Simulation summary

compound	space group	case	functional	shear modulus [GPa]	Young's modulus [GPa]
sodalite-type BaB$_3$C$_3$	-	-	PBE	171	406
tetragonal Re$_2$RhAl$_2$	I4/mmm, No. 139	spin-unpolarized	r2SCAN	143	361